Computed values

Al₂TeSe, S_Se in a sheet, 1 out of 12 | GGA-PBE (remark: doubtful) | ionization potential (IP): 5.28 eV
E-phase TiNiSi(010) surface, 7.3 Å slab | PW91 | density of states N(E) averaged over approximately E_F ± 0.2 eV: 1.032 states/eV per atom